DFT-r2SCAN run on ErZnAsO (space group R-3m) finished: DOS near EF (about ±0.2 eV) = 1.052 states/eV per atom, spin polarization around the Fermi energy = -94.72 %, maximum site-projected spin moment = 2.853 μ_B